A (0001) slab of VGe2 (P6_222) (film 6.6 angstroms in thickness) was studied in PBEsol, where its mean distance to the nearest neighbour equals 2.566 Å, its distance between the film's outermost nuclei equals 4.617 Å and its shortest distance between two atoms equals 2.480 Å.
A (11-20) slab of PbSnSb2 (P-6m2) (film 5.1 angstroms in thickness) was studied in MACE-MPA-0 (machine-learned potential), where its surface energy equals 0.23 J/m2.
A thin film exposing the (110) face of SrCd (~11 Å thick, outermost Sr replaced by Ba) was studied in PBEsol, where its work function equals 2.52 eV.
Within PBE, the (0001) surface of alpha-Ti (P63/mmc) (13.8 Å film) is found to have a density of states within about 0.2 eV of the Fermi level of 1.532 states/eV per atom.
Within HSE06@PBE, a (1 1 0) slab of thortveitite-type Mg2As2O7 (film 5.2 angstroms in thickness) is found to have an ionization energy of 9.06 eV.
A (1 1 0) slab of Pd (film 7.0 angstroms in thickness) was studied in revPBE (remark: doubtful: it includes the strain energy of another functional's geometry), where its surface energy equals 1.39 J/m2. In experiments on Pd (fcc, Fm-3m), the mean surface energy is 2.1 J/m².
A free-standing 2D crystal of MoSeTe (Pm) (layer count 2) was studied in rev-vdW-DF2, where its density of states within about 0.2 eV of the Fermi level equals 0.274 states/eV per atom.
Within PBE+D3(BJ), a free-standing 2D crystal of HfSeTe (P3m1) (layer count 3) is found to have a cleavage energy of 0.48 J/m2.
A (0 1 0) slab of GaAlN2 (Pmc2_1) (film 5.4 angstroms in thickness) was studied in PBE0@PBE, where its electron affinity equals 2.76 eV.
Within PBEsol, a (0 0 1) slab of rock-salt SrS (film 14.9 angstroms in thickness) is found to have a mean distance to the nearest neighbour of 2.960 Å, a distance between the film's outermost nuclei of 11.96 Å and a shortest distance between two atoms of 2.929 Å.
Within LDA, RhNiPb4 (I422) is found to have a density of states within about 0.4 eV of the Fermi level of 0.568 states/eV per atom.
Within r2SCAN+rVV10, a neutral vacant lead site (VPb) in PbZnS2 (P6_3mc) (periodic cell with 32 atoms) (remark: doubtful) is found to have a net spin moment of the cell of 0.298 μB and a largest spin moment on one atom of 0.020 μB.
TaCo2Ni (R-3m) was studied in PBEsol, where its formation energy equals -0.33 eV/atom.
A (0001) slab of hexagonal Na3Bi (P6_3/mmc) (film 9.6 angstroms in thickness) was studied in r2SCAN, where its electron affinity equals 2.36 eV.
A (1 0 0) slab of GaPO4 (I-4) (film 9.9 angstroms in thickness) was studied in WC, where its electron affinity equals 5.21 eV.
Within PBE, the (001) surface of ε-FeSi (P213) (13.3 Å film) (remark: doubtful) is found to have a work function of 4.56 eV.
Fe3Ni2 (C2/m) was studied in PBE, where its volume equals 11.5 Å³/atom.
Within WC, a (0 1 0) slab of NiP (Pbca) (film 3.4 angstroms in thickness) is found to have a work function of 5.21 eV.
ZnIn3Se3S (Pm-3m) was studied in PBEsol, where its volume equals 22.2 Å³/atom.
A neutral Ga-on-In antisite in InGaS2 (R3m) (28-atom cell, from the pure elements) was studied in MACE-MPA-0+D3(BJ) (machine-learned potential), where its formation energy equals -0.40 eV.
A neutral N vacancy (site 6 of 6) in ZnAl6SiN8 (Pm) (32-atom cell) was studied in r2SCAN, where its net spin moment of the cell equals 1 μB and its largest spin moment on one atom equals 0.083 μB.
Within PBEsol, a neutral vacant sodium site (VNa) (site 2 of 2) in Na2TaNbO6 (C2) (periodic cell with 30 atoms) is found to have a net spin moment of the cell of 0.988 μB and a largest spin moment on one atom of 0.073 μB.
Ge2BiSbTe5 (Cm) was studied in r2SCAN (remark: doubtful: it includes the strain energy of another functional's geometry), where its formation energy equals -0.06 eV/atom.
Within PBEsol, a thin film exposing the (100) face of TiO2 (~14 Å thick, outermost O replaced by Se) is found to have a work function of 5.53 eV.
Within LDA, a (1 0 0) slab of rutile SnO2 (film 11.9 angstroms in thickness) is found to have an ionization energy of 8.34 eV. Experimentally, SnO2 (P42/mnm) has an ionisation energy of 7.9 eV.
Within SevenNet-0 (machine-learned potential), PbSc2SnO6 (R3) is found to have an elastic constant C44 of 47.91 GPa, a highest zone-centre vibration of the computed cell of 624.5 cm⁻¹, a Poisson's ratio (Hill average) of 0.327, a longitudinal speed of sound in a polycrystal of 5.669 km/s, a transverse speed of sound in a polycrystal of 2.875 km/s and an elastic Debye temperature of 403.0 K.
Within PBEsol, a (0 0 1) slab of Nb2W5 (C2/m) (film 5.2 angstroms in thickness) is found to have a work function of 4.11 eV.
Within PBE, a (11-20) slab of AlWCN (P3m1) (film 6.2 angstroms in thickness) is found to have a density of states within about 0.2 eV of the Fermi level of 0.333 states/eV per atom.
A (1 1 0) slab of VTaC2 (P4/mmm) (film 6.5 angstroms in thickness) was studied in PBEsol, where its surface energy equals 1.67 J/m2.
A neutral vacant selenium site (VSe) (site 4 of 4) in TaSSe (P3m1) (36-atom cell, chemical potentials of the pure elements) was studied in vdW-DF (remark: doubtful: it includes the strain energy of another functional's geometry), where its formation energy equals 2.10 eV.
Within PBEsol, a (0 1 0) slab of Ta2WMo2 (Fmmm) (film 4.6 angstroms in thickness) is found to have a calculated band gap of 0.00 eV.
Within PBEsol, TaNbCo4 (F-43m) is found to have a lattice constant a of 6.653 Å.